Computed values

Task: estimate the r2SCAN+rVV10 result for monoclinic C<sub>3</sub>H<sub>3</sub>CuN<sub>2</sub> (P2<sub>1</sub>/c, #14).
Answer: elastic constant C<sub>44</sub> 9.4 GPa, elastic constant C<sub>55</sub> 3.3 GPa, elastic constant C<sub>66</sub> 3.9 GPa, elastic constant C<sub>15</sub> 3.8 GPa, elastic constant C<sub>25</sub> -2.5 GPa and elastic constant C<sub>35</sub> -1.1 GPa

Task: estimate the r2SCAN result for C14 Laves phase NbFe2 (P63/mmc).
Answer: elastic constant C<sub>11</sub> 308 GPa, elastic constant C<sub>12</sub> 111 GPa, elastic constant C<sub>13</sub> 98.6 GPa, elastic constant C<sub>33</sub> 333 GPa and elastic constant C<sub>44</sub> 79.4 GPa

Q: What does r2SCAN give for hexagonal Ti<sub>2</sub>CSe (P6<sub>3</sub>/mmc, #194)?
A: The elastic constant C<sub>11</sub> is 321 GPa, the elastic constant C<sub>12</sub> is 95.0 GPa, the elastic constant C<sub>13</sub> is 94.5 GPa, the elastic constant C<sub>33</sub> is 339 GPa and the elastic constant C<sub>44</sub> is 141 GPa.

Task: estimate the r2SCAN result for tetragonal Sc<sub>4</sub>Ir<sub>5</sub>Ga (P4/mmm, #123).
Answer: elastic constant C<sub>11</sub> 259 GPa, elastic constant C<sub>12</sub> 177 GPa, elastic constant C<sub>13</sub> 135 GPa, elastic constant C<sub>33</sub> 308 GPa, elastic constant C<sub>44</sub> 89.9 GPa and elastic constant C<sub>66</sub> 100 GPa

Task: estimate the r2SCAN result for monoclinic Zr<sub>5</sub>TiCo<sub>6</sub> (C2/m, #12).
Answer: elastic constant C<sub>44</sub> 81.2 GPa, elastic constant C<sub>55</sub> 32.2 GPa, elastic constant C<sub>66</sub> 86.2 GPa, elastic constant C<sub>15</sub> 20.0 GPa, elastic constant C<sub>25</sub> 4.1 GPa and elastic constant C<sub>35</sub> -20.7 GPa

Task: estimate the r2SCAN+U result for monoclinic Cu<sub>2</sub>Mn<sub>3</sub>O<sub>8</sub> (C2/m, #12).
Answer: elastic constant C<sub>44</sub> 91.5 GPa, elastic constant C<sub>55</sub> 71.2 GPa, elastic constant C<sub>66</sub> 51.7 GPa, elastic constant C<sub>15</sub> 31.3 GPa, elastic constant C<sub>25</sub> 3.3 GPa and elastic constant C<sub>35</sub> -20.2 GPa

Task: estimate the r2SCAN result for monoclinic Y<sub>2</sub>ScHfP<sub>4</sub> (P2/m, #10).
Answer: elastic constant C<sub>11</sub> 203 GPa, elastic constant C<sub>12</sub> 51.8 GPa, elastic constant C<sub>13</sub> 67.9 GPa, elastic constant C<sub>22</sub> 203 GPa, elastic constant C<sub>23</sub> 67.8 GPa and elastic constant C<sub>33</sub> 189 GPa

Task: estimate the r2SCAN result for V2MoB2 (P4/mbm).
Answer: elastic constant C<sub>11</sub> 612 GPa, elastic constant C<sub>12</sub> 117 GPa, elastic constant C<sub>13</sub> 150 GPa, elastic constant C<sub>33</sub> 498 GPa, elastic constant C<sub>44</sub> 202 GPa and elastic constant C<sub>66</sub> 178 GPa